Relaxed structures from a DFT study of the gas-phase abstraction Pt(MeCp)(CH3)3 + CF3 → Pt(MeCp)(CH2)(CH3)2 + CHF3

They can include metastable forms and fragments. Learned potentials proposed many of the starting structures.

The reactants' complex (10 C, 3 F, 16 H and 1 Pt atoms, doublet), relaxed in ωB97X-D3(BJ):
30
pbc="F F F"
Pt 0.19 -0.198 -0.08
C 1.996 0.656 -0.56
H 2.322 0.396 -1.577
H 1.914 1.751 -0.488
H 2.768 0.321 0.15
C -0.093 -0.716 -2.049
H -0.897 -0.099 -2.478
H 0.816 -0.576 -2.651
H -0.398 -1.772 -2.118
C 1.272 -1.934 0.003
H 1.87 -1.939 0.927
H 1.948 -2.044 -0.856
H 0.577 -2.788 0.017
C -0.787 -1.8 2.748
H 0.253 -1.881 3.094
H -1.439 -1.759 3.636
H -1.036 -2.712 2.187
C -0.98 -0.576 1.902
C -0.256 0.649 2.018
H 0.518 0.863 2.753
C -0.788 1.574 1.05
H -0.456 2.601 0.9
C -1.805 0.912 0.324
H -2.397 1.338 -0.485
C -1.915 -0.43 0.833
H -2.628 -1.186 0.505
F 0.185 3.686 -1.546
C -0.119 2.597 -2.24
F -1.368 2.657 -2.687
F 0.734 2.409 -3.231
